HfSiSe [P4/nmm]; r2SCAN meta-GGA; r2SCAN electron-phonon resistivity at 300 K in the lowest-resistivity direction: 10.27 μΩ-cm; r2SCAN electrical resistivity anisotropy ratio (max/min): 10.77; Ziman resistivity ρ_e-ph at T = 77 K (r²SCAN): 1.94 μΩ-cm; temperature coefficient of the phonon-limited resistivity at 300 K in r2SCAN: 0.394 % per K; Drude relaxation time at 300 K (r2SCAN): 26.9 fs; r2SCAN plasma frequency: 3.51 eV
C15 CaPd2 [Fd-3m]; r2SCAN meta-GGA; r2SCAN electron-phonon resistivity at 300 K in the lowest-resistivity direction: 21.30 μΩ-cm; r2SCAN electrical resistivity anisotropy ratio (max/min): 1; Ziman resistivity ρ_e-ph at T = 77 K (r²SCAN): 4.36 μΩ-cm; temperature coefficient of the phonon-limited resistivity at 300 K in r2SCAN: 0.35 % per K; Drude relaxation time at 300 K (r2SCAN): 15.7 fs; r2SCAN plasma frequency: 3.83 eV
TaH [Cccm]; r2SCAN meta-GGA; r2SCAN electron-phonon resistivity at 300 K in the lowest-resistivity direction: 7.91 μΩ-cm; r2SCAN electrical resistivity anisotropy ratio (max/min): 1.36; Ziman resistivity ρ_e-ph at T = 77 K (r²SCAN): 1.45 μΩ-cm; temperature coefficient of the phonon-limited resistivity at 300 K in r2SCAN: 0.37 % per K; electron momentum relaxation time at 300 K (Drude model): 16.4 fs; r2SCAN plasma frequency: 5.85 eV
AcNiGe2Si [I4mm]; r2SCAN meta-GGA; r2SCAN electron-phonon resistivity at 300 K in the lowest-resistivity direction: 9.84 μΩ-cm; r2SCAN electrical resistivity anisotropy ratio (max/min): 3.46; phonon contribution to the electrical resistivity at 77 K (Ziman formula): 1.83 μΩ-cm; temperature coefficient of the phonon-limited resistivity at 300 K in r2SCAN: 0.372 % per K; Drude relaxation time at 300 K (r2SCAN): 16.4 fs; r2SCAN plasma frequency: 4.82 eV
KPtP [P2_13]; r2SCAN meta-GGA; r2SCAN electron-phonon resistivity at 300 K in the lowest-resistivity direction: 37.35 μΩ-cm; r2SCAN electrical resistivity anisotropy ratio (max/min): 1; Ziman resistivity ρ_e-ph at T = 77 K (r²SCAN): 5.02 μΩ-cm; phonon-limited TCR at 300 K: 0.39 % per K; Drude relaxation time at 300 K (r2SCAN): 18.2 fs; r2SCAN plasma frequency: 2.68 eV
Ca2Pt2Cd [Immm]; r2SCAN meta-GGA; r2SCAN electron-phonon resistivity at 300 K in the lowest-resistivity direction: 8.78 μΩ-cm; r2SCAN electrical resistivity anisotropy ratio (max/min): 1.63; Ziman resistivity ρ_e-ph at T = 77 K (r²SCAN): 2.14 μΩ-cm; temperature coefficient of the phonon-limited resistivity at 300 K in r2SCAN: 0.347 % per K; Drude relaxation time at 300 K (r2SCAN): 17.5 fs; r2SCAN plasma frequency: 5.09 eV
ScRh2In [Fm-3m]; r2SCAN meta-GGA; r2SCAN electron-phonon resistivity at 300 K in the lowest-resistivity direction: 8.82 μΩ-cm; r2SCAN electrical resistivity anisotropy ratio (max/min): 1; Ziman resistivity ρ_e-ph at T = 77 K (r²SCAN): 1.32 μΩ-cm; temperature coefficient of the phonon-limited resistivity at 300 K in r2SCAN: 0.36 % per K; electron momentum relaxation time at 300 K (Drude model): 56.4 fs; r2SCAN plasma frequency: 3.14 eV
Hf2BiP [P63/mmc]; r2SCAN meta-GGA; r2SCAN electron-phonon resistivity at 300 K in the lowest-resistivity direction: 32.17 μΩ-cm; r2SCAN electrical resistivity anisotropy ratio (max/min): 1.08; Ziman resistivity ρ_e-ph at T = 77 K (r²SCAN): 5.77 μΩ-cm; temperature coefficient of the phonon-limited resistivity at 300 K in r2SCAN: 0.36 % per K; Drude relaxation time at 300 K (r2SCAN): 24.7 fs; r2SCAN plasma frequency: 2.45 eV
Nb3BN [Cmcm]; r2SCAN meta-GGA; r2SCAN electron-phonon resistivity at 300 K in the lowest-resistivity direction: 20.42 μΩ-cm; r2SCAN electrical resistivity anisotropy ratio (max/min): 2.17; Ziman resistivity ρ_e-ph at T = 77 K (r²SCAN): 2.68 μΩ-cm; temperature coefficient of the phonon-limited resistivity at 300 K in r2SCAN: 0.424 % per K; Drude relaxation time at 300 K (r2SCAN): 9.5 fs; r2SCAN plasma frequency: 4.10 eV
SrOsPH [P4/nmm]; r2SCAN meta-GGA; r2SCAN electron-phonon resistivity at 300 K in the lowest-resistivity direction: 16.64 μΩ-cm; r2SCAN electrical resistivity anisotropy ratio (max/min): 101.12; Ziman resistivity ρ_e-ph at T = 77 K (r²SCAN): 3.76 μΩ-cm; phonon-limited TCR at 300 K: 0.38 % per K; Drude relaxation time at 300 K (r2SCAN): 24.0 fs; r2SCAN plasma frequency: 2.86 eV
CaLa2SbPo2 [P-3m1]; r2SCAN meta-GGA; r2SCAN electron-phonon resistivity at 300 K in the lowest-resistivity direction: 28.89 μΩ-cm; r2SCAN electrical resistivity anisotropy ratio (max/min): 4.69; Ziman resistivity ρ_e-ph at T = 77 K (r²SCAN): 7.84 μΩ-cm; temperature coefficient of the phonon-limited resistivity at 300 K in r2SCAN: 0.35 % per K; Drude relaxation time at 300 K (r2SCAN): 17.9 fs; r2SCAN plasma frequency: 2.64 eV
LuIn3 [Pm-3m]; r2SCAN meta-GGA; r2SCAN electron-phonon resistivity at 300 K in the lowest-resistivity direction: 12.09 μΩ-cm; r2SCAN electrical resistivity anisotropy ratio (max/min): 1; Ziman resistivity ρ_e-ph at T = 77 K (r²SCAN): 2.52 μΩ-cm; temperature coefficient of the phonon-limited resistivity at 300 K in r2SCAN: 0.34 % per K; Drude relaxation time at 300 K (r2SCAN): 8.8 fs; r2SCAN plasma frequency: 6.77 eV
Nb3GeH [P4_2/mmc]; r2SCAN meta-GGA; r2SCAN electron-phonon resistivity at 300 K in the lowest-resistivity direction: 99.97 μΩ-cm; r2SCAN electrical resistivity anisotropy ratio (max/min): 1.01; Ziman resistivity ρ_e-ph at T = 77 K (r²SCAN): 14.19 μΩ-cm; phonon-limited TCR at 300 K: 0.368 % per K; Drude relaxation time at 300 K (r2SCAN): 9.2 fs; r2SCAN plasma frequency: 2.30 eV
Y3InN [Pm-3m]; r2SCAN meta-GGA; r2SCAN electron-phonon resistivity at 300 K in the lowest-resistivity direction: 25.13 μΩ-cm; r2SCAN electrical resistivity anisotropy ratio (max/min): 1; Ziman resistivity ρ_e-ph at T = 77 K (r²SCAN): 3.23 μΩ-cm; temperature coefficient of the phonon-limited resistivity at 300 K in r2SCAN: 0.388 % per K; Drude relaxation time at 300 K (r2SCAN): 19.7 fs; r2SCAN plasma frequency: 3.14 eV
BaPdAs [P-6m2]; r2SCAN meta-GGA; r2SCAN electron-phonon resistivity at 300 K in the lowest-resistivity direction: 21.71 μΩ-cm
ZnAl [P6_3/mmc]; r2SCAN meta-GGA; r2SCAN electron-phonon resistivity at 300 K in the lowest-resistivity direction: 5.78 μΩ-cm; r2SCAN electrical resistivity anisotropy ratio (max/min): 1.19; Ziman resistivity ρ_e-ph at T = 77 K (r²SCAN): 0.98 μΩ-cm; temperature coefficient of the phonon-limited resistivity at 300 K in r2SCAN: 0.37 % per K; Drude relaxation time at 300 K (r2SCAN): 8.7 fs; r2SCAN plasma frequency: 9.31 eV
SrPd2As2 [I4/mmm]; r2SCAN meta-GGA; r2SCAN electron-phonon resistivity at 300 K in the lowest-resistivity direction: 19.15 μΩ-cm; r2SCAN electrical resistivity anisotropy ratio (max/min): 2.19; Ziman resistivity ρ_e-ph at T = 77 K (r²SCAN): 6.41 μΩ-cm; temperature coefficient of the phonon-limited resistivity at 300 K in r2SCAN: 0.344 % per K; Drude relaxation time at 300 K (r2SCAN): 7.0 fs; r2SCAN plasma frequency: 4.84 eV
YSe [R3m]; r2SCAN meta-GGA; r2SCAN electron-phonon resistivity at 300 K in the lowest-resistivity direction: 50.01 μΩ-cm; r2SCAN electrical resistivity anisotropy ratio (max/min): 1.98; Ziman resistivity ρ_e-ph at T = 77 K (r²SCAN): 9.86 μΩ-cm; temperature coefficient of the phonon-limited resistivity at 300 K in r2SCAN: 0.36 % per K; Drude relaxation time at 300 K (r2SCAN): 24.5 fs; r2SCAN plasma frequency: 1.83 eV
MgRh3Al2 [P-3m1]; r2SCAN meta-GGA; r2SCAN electron-phonon resistivity at 300 K in the lowest-resistivity direction: 2.64 μΩ-cm; r2SCAN electrical resistivity anisotropy ratio (max/min): 1.38; Ziman resistivity ρ_e-ph at T = 77 K (r²SCAN): 0.34 μΩ-cm; temperature coefficient of the phonon-limited resistivity at 300 K in r2SCAN: 0.39 % per K; Drude relaxation time at 300 K (r2SCAN): 62.2 fs; r2SCAN plasma frequency: 5.20 eV
ScNbB4 [Immm]; r2SCAN meta-GGA; r2SCAN electron-phonon resistivity at 300 K in the lowest-resistivity direction: 7.70 μΩ-cm; r2SCAN electrical resistivity anisotropy ratio (max/min): 1.09; Ziman resistivity ρ_e-ph at T = 77 K (r²SCAN): 0.41 μΩ-cm; phonon-limited TCR at 300 K: 0.511 % per K; Drude relaxation time at 300 K (r2SCAN): 33.9 fs; r2SCAN plasma frequency: 4.24 eV
CaNiIn4 [Cmcm]; r2SCAN meta-GGA; r2SCAN electron-phonon resistivity at 300 K in the lowest-resistivity direction: 9.79 μΩ-cm; r2SCAN electrical resistivity anisotropy ratio (max/min): 2.2; phonon contribution to the electrical resistivity at 77 K (Ziman formula): 2.84 μΩ-cm; temperature coefficient of the phonon-limited resistivity at 300 K in r2SCAN: 0.347 % per K; Drude relaxation time at 300 K (r2SCAN): 13.3 fs; r2SCAN plasma frequency: 5.10 eV
SrGeH [Cmcm]; r2SCAN meta-GGA; r2SCAN electron-phonon resistivity at 300 K in the lowest-resistivity direction: 23.18 μΩ-cm; r2SCAN electrical resistivity anisotropy ratio (max/min): 4.21; Ziman resistivity ρ_e-ph at T = 77 K (r²SCAN): 8.94 μΩ-cm; temperature coefficient of the phonon-limited resistivity at 300 K in r2SCAN: 0.359 % per K; Drude relaxation time at 300 K (r2SCAN): 8.2 fs; r2SCAN plasma frequency: 3.63 eV
MgCu2 [Fd-3m]; r2SCAN meta-GGA; r2SCAN electron-phonon resistivity at 300 K in the lowest-resistivity direction: 4.67 μΩ-cm; r2SCAN electrical resistivity anisotropy ratio (max/min): 1; Ziman resistivity ρ_e-ph at T = 77 K (r²SCAN): 0.71 μΩ-cm; temperature coefficient of the phonon-limited resistivity at 300 K in r2SCAN: 0.36 % per K; electron momentum relaxation time at 300 K (Drude model): 17.5 fs; r2SCAN plasma frequency: 7.74 eV
YPd3H [P63/mmc]; r2SCAN meta-GGA; r2SCAN electron-phonon resistivity at 300 K in the lowest-resistivity direction: 4.35 μΩ-cm; r2SCAN electrical resistivity anisotropy ratio (max/min): 4.71; Ziman resistivity ρ_e-ph at T = 77 K (r²SCAN): 1.58 μΩ-cm; temperature coefficient of the phonon-limited resistivity at 300 K in r2SCAN: 0.372 % per K; Drude relaxation time at 300 K (r2SCAN): 36.5 fs; r2SCAN plasma frequency: 3.82 eV
V2GaC [P6_3/mmc]; r2SCAN meta-GGA; r2SCAN electron-phonon resistivity at 300 K in the lowest-resistivity direction: 17.49 μΩ-cm; r2SCAN electrical resistivity anisotropy ratio (max/min): 2.44; Ziman resistivity ρ_e-ph at T = 77 K (r²SCAN): 1.72 μΩ-cm; temperature coefficient of the phonon-limited resistivity at 300 K in r2SCAN: 0.44 % per K; Drude relaxation time at 300 K (r2SCAN): 14.1 fs; r2SCAN plasma frequency: 4.00 eV
Ca3LaGa8 [P6/mmm]; r2SCAN meta-GGA; r2SCAN electron-phonon resistivity at 300 K in the lowest-resistivity direction: 46.15 μΩ-cm; r2SCAN electrical resistivity anisotropy ratio (max/min): 1.02; Ziman resistivity ρ_e-ph at T = 77 K (r²SCAN): 8.87 μΩ-cm; temperature coefficient of the phonon-limited resistivity at 300 K in r2SCAN: 0.351 % per K; Drude relaxation time at 300 K (r2SCAN): 10.9 fs; r2SCAN plasma frequency: 3.11 eV
CaRu2As2 [I4/mmm]; r2SCAN meta-GGA; r2SCAN electron-phonon resistivity at 300 K in the lowest-resistivity direction: 15.91 μΩ-cm; r2SCAN electrical resistivity anisotropy ratio (max/min): 1.76; phonon contribution to the electrical resistivity at 77 K (Ziman formula): 3.82 μΩ-cm; temperature coefficient of the phonon-limited resistivity at 300 K in r2SCAN: 0.36 % per K; Drude relaxation time at 300 K (r2SCAN): 15.0 fs; r2SCAN plasma frequency: 3.82 eV
HfWTc2 [Fm-3m]; r2SCAN meta-GGA; r2SCAN electron-phonon resistivity at 300 K in the lowest-resistivity direction: 10.08 μΩ-cm; r2SCAN electrical resistivity anisotropy ratio (max/min): 1; Ziman resistivity ρ_e-ph at T = 77 K (r²SCAN): 1.29 μΩ-cm; temperature coefficient of the phonon-limited resistivity at 300 K in r2SCAN: 0.37 % per K; Drude relaxation time at 300 K (r2SCAN): 31.6 fs; r2SCAN plasma frequency: 3.92 eV
Th3CoBe2Al3 [P-62m]; r2SCAN meta-GGA; r2SCAN electron-phonon resistivity at 300 K in the lowest-resistivity direction: 66.47 μΩ-cm; r2SCAN electrical resistivity anisotropy ratio (max/min): 1.63; Ziman resistivity ρ_e-ph at T = 77 K (r²SCAN): 15.46 μΩ-cm; phonon-limited TCR at 300 K: 0.37 % per K; Drude relaxation time at 300 K (r2SCAN): 6.8 fs; r2SCAN plasma frequency: 2.84 eV
LiPt [P-6m2]; r2SCAN meta-GGA; r2SCAN electron-phonon resistivity at 300 K in the lowest-resistivity direction: 3.25 μΩ-cm; r2SCAN electrical resistivity anisotropy ratio (max/min): 3.6; Ziman resistivity ρ_e-ph at T = 77 K (r²SCAN): 0.72 μΩ-cm; temperature coefficient of the phonon-limited resistivity at 300 K in r2SCAN: 0.362 % per K; Drude relaxation time at 300 K (r2SCAN): 23.0 fs; r2SCAN plasma frequency: 7.05 eV
LiOs2Be7Si2 [P3m1]; r2SCAN meta-GGA; r2SCAN electron-phonon resistivity at 300 K in the lowest-resistivity direction: 47.21 μΩ-cm; r2SCAN electrical resistivity anisotropy ratio (max/min): 1; Ziman resistivity ρ_e-ph at T = 77 K (r²SCAN): 3.81 μΩ-cm; phonon-limited TCR at 300 K: 0.481 % per K; Drude relaxation time at 300 K (r2SCAN): 10.2 fs; r2SCAN plasma frequency: 3.19 eV
CsRhSb [P4/nmm]; r2SCAN meta-GGA; r2SCAN electron-phonon resistivity at 300 K in the lowest-resistivity direction: 30.03 μΩ-cm; r2SCAN electrical resistivity anisotropy ratio (max/min): 5.87; Ziman resistivity ρ_e-ph at T = 77 K (r²SCAN): 8.60 μΩ-cm; temperature coefficient of the phonon-limited resistivity at 300 K in r2SCAN: 0.346 % per K; Drude relaxation time at 300 K (r2SCAN): 16.0 fs; r2SCAN plasma frequency: 2.72 eV